First-principles data

* cubic MgRhZnZr(110) surface (space group F-43m), film thickness 6.8 Å: r2SCAN surface energy 1.50 J/m²
* Sc5BiTe4 (space group Immm), (010) surface, 5.8 Å film: HSE06 density of states within about 0.2 eV of the Fermi level 0.641 states/eV per atom
* HgZn3Te4 (space group Pmn21), Bi substituting for Te (site 1 of 3), 1 in 16: HSE06 (remark: doubtful: it includes the strain energy of another functional's geometry) substitution energy 2.24 eV
* trigonal HfN3NbTi (space group P3m1): PBEsol (remark: doubtful: the result may have an error that comes from the set-up or the analysis) density of states within about 0.4 eV of the Fermi level 0.401 states/eV per atom
* orthorhombic CrN4Ti3 (space group Pmmm), neutral Cr-site vacancy, supercell of 32 atoms: PBEsol mean outward shift of the defect site's first shell of neighbours 0.048 Å, largest shift of a host atom 0.097 Å
* hexagonal AsFe3P2Ti3 (space group P-62m): HSE06 (remark: doubtful: it includes the strain energy of another functional's geometry) formation energy -0.56 eV per atom
* trirutile O6Ta2V, In-for-vanadium substitution, site fraction 1/4: r²SCAN+rVV10 (remark: not the ground state; doubtful: the moment doesn't fit the electron count, so bands are partly filled on this k-mesh) net spin moment of the cell 8.834 μB, largest spin moment on one atom 2.214 μB
* LaIrSiN (space group P4/nmm): r²SCAN+D3(BJ)-ATM+SOC density of states within about 0.4 eV of the Fermi level 0.314 states/eV per atom